Calculated properties

[r²SCAN with half a core hole] InGaZnO4 (amorphous, low density, 4.75 g/cm³), O atom (neighbours Ga at 1.84 Å (which has 3 O), In at 2.12 Å (5 O), In at 2.13 Å (6 O); 2.94 Å from the defect) at an O vacancy (charge 0; the missing O was bonded to 2 Ga and 1 Zn; nearest metals Zn at 1.3 Å, Ga at 1.6 Å, Ga at 1.7 Å, Ga at 3.5 Å and In at 3.8 Å), 1 eV smearing, energy calibration from the experimental ZnO peak position (remark: not checked against measurements; a learned potential made the glass): σ_peak (O K-edge absorption, 1st of 4 peaks) = 0.96 Mb, O K-edge absorption cross section at the 2nd of 4 peaks = 1.03 Mb, maximum cross-section of the 3rd of 4 peaks in the O K-edge absorption spectrum = 0.95 Mb, O K-edge NEXAFS peak height (absolute cross section, 4th of 4 peaks) = 0.72 Mb
[r²SCAN with a full core hole] amorphous In2O3, O atom (of a hydroxyl; neighbours In at 2.18 Å (which has 5 O), In at 2.20 Å (6 O), In at 2.25 Å (5 O); H at 0.972 Å; 0.97 Å from the defect) at interstitial H (charge +1; as a hydroxyl; nearest metals In at 2.6 Å, In at 2.6 Å, In at 2.7 Å, In at 3.1 Å and In at 3.3 Å), 1 eV broadening, energy scale calibrated to ZnO's measured peak (remark: not checked against measurements; a learned potential made the glass): σ_peak (O K-edge absorption, 1st of 3 peaks) = 1.53 Mb, O K-edge absorption cross section at the 2nd of 3 peaks = 0.97 Mb, maximum cross-section of the 3rd of 3 peaks in the O K-edge absorption spectrum = 0.37 Mb
[r²SCAN with a full core hole] amorphous In-Ga-Zn-O (In:Ga:Zn = 5:1:6), O atom (neighbours In at 2.02 Å (which has 5 O), In at 2.19 Å (6 O), In at 2.20 Å (7 O); 2.93 Å from the defect) at an O vacancy (charge +2; the missing O was bonded to 1 In and 3 Zn; nearest metals Zn at 1.8 Å, Zn at 2.4 Å, Zn at 2.5 Å, Zn at 2.9 Å and In at 3.2 Å), 1 eV smearing, energy calibration from the experimental ZnO peak position (remark: not checked against measurements; a learned potential made the glass): σ_peak (O K-edge absorption, 1st of 3 peaks) = 0.80 Mb, O K-edge absorption cross section at the 2nd of 3 peaks = 0.71 Mb, maximum cross-section of the 3rd of 3 peaks in the O K-edge absorption spectrum = 0.46 Mb
[r²SCAN with half a core hole] amorphous In-Ga-Zn-O (In:Ga:Zn = 3:1:2), O atom (neighbours In at 2.11 Å (which has 6 O), In at 2.17 Å (6 O), In at 2.19 Å (5 O), Zn at 2.23 Å (5 O)), melt-quench model no. 3, without defects, 1 eV smearing, energy calibration from the experimental ZnO peak position (remark: not checked against measurements; a learned potential made the glass): σ_peak (O K-edge absorption, 1st of 4 peaks) = 0.92 Mb, O K-edge absorption cross section at the 2nd of 4 peaks = 0.81 Mb, maximum cross-section of the 3rd of 4 peaks in the O K-edge absorption spectrum = 0.93 Mb, O K-edge NEXAFS peak height (absolute cross section, 4th of 4 peaks) = 1.08 Mb
[r²SCAN with half a core hole] amorphous In-Ga-Zn-O (In:Ga:Zn = 2:1:2), O atom (of a hydroxyl; neighbours In at 2.08 Å (which has 4 O), In at 2.15 Å (6 O); H at 0.985 Å; 0.98 Å from the defect) at interstitial H (charge +1; as a hydroxyl; nearest metals Ga at 2.4 Å, In at 2.4 Å, In at 2.7 Å, Zn at 2.8 Å and Zn at 3.0 Å), 1 eV smearing, energy calibration from the experimental ZnO peak position (remark: not checked against measurements; a learned potential made the glass): σ_peak (O K-edge absorption, 1st of 3 peaks) = 0.66 Mb, O K-edge absorption cross section at the 2nd of 3 peaks = 1.29 Mb, maximum cross-section of the 3rd of 3 peaks in the O K-edge absorption spectrum = 0.41 Mb
[r²SCAN with a full core hole] amorphous indium-zinc oxide (1:3 In:Zn), O atom (neighbours Zn at 1.94 Å (which has 4 O), Zn at 2.00 Å (4 O), In at 2.12 Å (6 O), In at 2.15 Å (6 O)), melt-quench model no. 4, without defects, 1 eV smearing, energy calibration from the experimental ZnO peak position (remark: not checked against measurements; a learned potential made the glass): σ_peak (O K-edge absorption, 1st of 2 peaks) = 1.22 Mb, O K-edge absorption cross section at the 2nd of 2 peaks = 1.00 Mb
[r²SCAN with a full core hole] Ga2O3 in the amorphous phase, O atom (neighbours Ga at 1.84 Å (which has 4 O), Ga at 1.90 Å (5 O), Ga at 1.91 Å (5 O)), melt-quench model no. 1, without defects, 1 eV smearing, energy calibration from the experimental ZnO peak position (remark: not checked against measurements; a learned potential made the glass): σ_peak (O K-edge absorption, 1st of 4 peaks) = 1.17 Mb, O K-edge absorption cross section at the 2nd of 4 peaks = 1.12 Mb, maximum cross-section of the 3rd of 4 peaks in the O K-edge absorption spectrum = 0.66 Mb, O K-edge NEXAFS peak height (absolute cross section, 4th of 4 peaks) = 0.37 Mb
[LAK with a full core hole on r²SCAN geometries] amorphous In-Ga-Zn oxide (In:Ga:Zn = 1:1:2), O atom (of a hydroxyl; neighbours Zn at 1.96 Å (which has 4 O), In at 2.13 Å (5 O); H at 0.979 Å; 0.98 Å from the defect) at interstitial H (charge +1; as a hydroxyl; nearest metals Zn at 2.3 Å, In at 2.5 Å, Zn at 2.6 Å, In at 2.7 Å and Zn at 3.2 Å), 1 eV broadening, energy scale calibrated to ZnO's measured peak (remark: not checked against measurements; a learned potential made the glass): cross-section at the top of the only O K-edge NEXAFS peak = 1.31 Mb
[r²SCAN with half a core hole] amorphous In-Ga-Zn-O (In:Ga:Zn = 1:2:1), O atom (neighbours Ga at 1.85 Å (which has 4 O), Ga at 1.99 Å (5 O), In at 2.24 Å (6 O), In at 2.47 Å (6 O); 2.54 Å from the defect) at an O vacancy (charge +2; the missing O was bonded to 1 In and 2 Ga; nearest metals Ga at 2.1 Å, In at 2.4 Å, Ga at 2.5 Å, Ga at 3.2 Å and Ga at 3.4 Å), 1 eV smearing, energy calibration from the experimental ZnO peak position (remark: not checked against measurements; a learned potential made the glass): σ_peak (O K-edge absorption, 1st of 3 peaks) = 1.20 Mb, O K-edge absorption cross section at the 2nd of 3 peaks = 0.94 Mb, maximum cross-section of the 3rd of 3 peaks in the O K-edge absorption spectrum = 0.40 Mb
[r²SCAN with half a core hole] amorphous In-Ga-Zn-O (In:Ga:Zn = 1:1:4), O atom (neighbours Ga at 1.82 Å (which has 4 O), Zn at 1.92 Å (4 O), In at 2.19 Å (6 O)), melt-quench model no. 2, without defects, 1 eV smearing, energy calibration from the experimental ZnO peak position (remark: not checked against measurements; a learned potential made the glass): σ_peak (O K-edge absorption, 1st of 3 peaks) = 1.04 Mb, O K-edge absorption cross section at the 2nd of 3 peaks = 1.03 Mb, maximum cross-section of the 3rd of 3 peaks in the O K-edge absorption spectrum = 0.95 Mb
[r²SCAN with half a core hole] amorphous In-Ga-Zn-O (In:Ga:Zn = 1:3:6), O atom (neighbours Ga at 1.87 Å (which has 4 O), Zn at 1.94 Å (4 O), In at 2.12 Å (5 O)), melt-quench model no. 1, without defects, 1 eV smearing, energy calibration from the experimental ZnO peak position (remark: not checked against measurements; a learned potential made the glass): σ_peak (O K-edge absorption, 1st of 3 peaks) = 1.01 Mb, O K-edge absorption cross section at the 2nd of 3 peaks = 0.73 Mb, maximum cross-section of the 3rd of 3 peaks in the O K-edge absorption spectrum = 0.66 Mb
[r²SCAN with a full core hole] amorphous In-Ga-Zn-O (In:Ga:Zn = 5:1:3), O atom (neighbours Ga at 1.90 Å (which has 5 O), In at 2.09 Å (6 O), In at 2.14 Å (6 O)), melt-quench model no. 3, without defects, 1 eV smearing, energy calibration from the experimental ZnO peak position (remark: not checked against measurements; a learned potential made the glass): σ_peak (O K-edge absorption, 1st of 2 peaks) = 1.07 Mb, O K-edge absorption cross section at the 2nd of 2 peaks = 0.58 Mb
[LAK with a full core hole on r²SCAN geometries] amorphous In-Ga-Zn oxide (In:Ga:Zn = 4:2:3), O atom (of a hydroxyl; neighbours Zn at 1.97 Å (which has 4 O), In at 2.15 Å (5 O), Zn at 2.24 Å (4 O); H at 1.005 Å; 1.0 Å from the defect) at interstitial H (charge +1; as a hydroxyl; nearest metals Zn at 2.4 Å, In at 2.5 Å, Zn at 2.6 Å, In at 2.7 Å and Ga at 3.0 Å), 1 eV broadening, energy scale calibrated to ZnO's measured peak (remark: not checked against measurements; a learned potential made the glass): σ_peak (O K-edge absorption, 1st of 2 peaks) = 1.11 Mb, O K-edge absorption cross section at the 2nd of 2 peaks = 1.03 Mb
[r²SCAN with a full core hole] amorphous In-Ga-Zn-O (In:Ga:Zn = 1:3:2), O atom (of a hydroxyl; neighbours Zn at 1.94 Å (which has 4 O), Zn at 1.98 Å (4 O), Zn at 2.16 Å (4 O); H at 0.998 Å; 1.0 Å from the defect) at interstitial H (charge +1; as a hydroxyl; nearest metals Zn at 2.2 Å, Zn at 2.4 Å, Ga at 2.4 Å, Zn at 2.5 Å and Zn at 2.5 Å), 1 eV smearing, energy calibration from the experimental ZnO peak position (remark: not checked against measurements; a learned potential made the glass): σ_peak (O K-edge absorption, 1st of 3 peaks) = 1.10 Mb, O K-edge absorption cross section at the 2nd of 3 peaks = 0.87 Mb, maximum cross-section of the 3rd of 3 peaks in the O K-edge absorption spectrum = 1.12 Mb
[r²SCAN with half a core hole] amorphous In-Ga oxide (In:Ga = 3:1), O atom (neighbours Ga at 1.92 Å (which has 5 O), Ga at 1.95 Å (5 O), In at 2.11 Å (5 O)), defect-free, quenched sample 1, 1 eV broadening, energy scale calibrated to ZnO's measured peak (remark: not checked against measurements; a learned potential made the glass): σ_peak (O K-edge absorption, 1st of 3 peaks) = 1.06 Mb, O K-edge absorption cross section at the 2nd of 3 peaks = 0.63 Mb, maximum cross-section of the 3rd of 3 peaks in the O K-edge absorption spectrum = 0.87 Mb
[LAK with a full core hole on r²SCAN geometries] amorphous In-Ga-Zn-O (In:Ga:Zn = 10:1:1), O atom (neighbours In at 2.09 Å (which has 5 O), In at 2.16 Å (6 O), In at 2.19 Å (6 O), In at 2.38 Å (5 O)), melt-quench model no. 4, without defects, 1 eV smearing, energy calibration from the experimental ZnO peak position (remark: not checked against measurements; a learned potential made the glass): σ_peak (O K-edge absorption, 1st of 2 peaks) = 1.46 Mb, O K-edge absorption cross section at the 2nd of 2 peaks = 0.62 Mb
[LAK with a full core hole on r²SCAN geometries] amorphous In-Ga-Zn oxide (In:Ga:Zn = 4:1:1), mean spectrum of 8 random O atoms, defect-free, quenched sample 1, 1 eV broadening, energy scale calibrated to ZnO's measured peak (remark: not checked against measurements; a learned potential made the glass): σ_peak (O K-edge absorption, 1st of 2 peaks) = 0.91 Mb, O K-edge absorption cross section at the 2nd of 2 peaks = 0.70 Mb
[r²SCAN with half a core hole] amorphous In-Zn oxide (In:Zn = 1:1), O atom (neighbours Zn at 1.95 Å (which has 4 O), Zn at 2.04 Å (4 O), In at 2.21 Å (5 O), In at 2.23 Å (6 O)), defect-free, quenched sample 3, 1 eV broadening, energy scale calibrated to ZnO's measured peak (remark: not checked against measurements; a learned potential made the glass): σ_peak (O K-edge absorption, 1st of 3 peaks) = 1.07 Mb, O K-edge absorption cross section at the 2nd of 3 peaks = 1.04 Mb, maximum cross-section of the 3rd of 3 peaks in the O K-edge absorption spectrum = 0.47 Mb
[r²SCAN with half a core hole] amorphous indium-gallium oxide (1:1 In:Ga), O atom (neighbours In at 2.09 Å (which has 5 O), In at 2.09 Å (5 O), In at 2.15 Å (6 O); 2.42 Å from the defect) at an O vacancy (charge +2; the missing O was bonded to 3 In and 1 Ga; nearest metals Ga at 2.0 Å, In at 2.3 Å, In at 2.5 Å, In at 2.7 Å and In at 3.3 Å), 1 eV smearing, energy calibration from the experimental ZnO peak position (remark: not checked against measurements; a learned potential made the glass): σ_peak (O K-edge absorption, 1st of 3 peaks) = 0.88 Mb, O K-edge absorption cross section at the 2nd of 3 peaks = 0.98 Mb, maximum cross-section of the 3rd of 3 peaks in the O K-edge absorption spectrum = 0.97 Mb
[r²SCAN with a full core hole] amorphous In-Ga-Zn-O (In:Ga:Zn = 3:1:1), O atom (of a hydroxyl; neighbours Zn at 1.97 Å (which has 4 O), In at 2.20 Å (6 O); H at 0.988 Å; 0.99 Å from the defect) at interstitial H (charge +1; as a hydroxyl; nearest metals Zn at 2.4 Å, In at 2.6 Å, Ga at 2.7 Å, In at 3.1 Å and In at 3.1 Å), 1 eV smearing, energy calibration from the experimental ZnO peak position (remark: not checked against measurements; a learned potential made the glass): σ_peak (O K-edge absorption, 1st of 2 peaks) = 0.75 Mb, O K-edge absorption cross section at the 2nd of 2 peaks = 1.29 Mb